DFT results

LiRbBr2 in Cmcm | DFT-r2SCAN | high-frequency dielectric constant ε_∞ (r2SCAN) 2.60
NbMoO5(OH) in Pc | DFT-r2SCAN | high-frequency dielectric constant ε_∞ (r2SCAN) 4.91
MgO | DFT-r2SCAN | high-frequency dielectric constant ε_∞ (r2SCAN) 3.00 [experiment: electronic permittivity 3 (NaCl type)]
Sc2C3N6 in R32 | DFT-r2SCAN | high-frequency dielectric constant ε_∞ (r2SCAN) 4.36